rev-vdW-DF2 predicts that a parallel bilayer of MoS2 sliding from AbA BcB to AbA CaC stacking (under a vertical pressure of 2 GPa, sites lettered from the bottom, anions in capitals) (remark: the same calculation in r2SCAN+rVV10 missed its lab check; sensitive to the choice of valence shells) has a FK-model width of a shear domain boundary of 2.90 nm.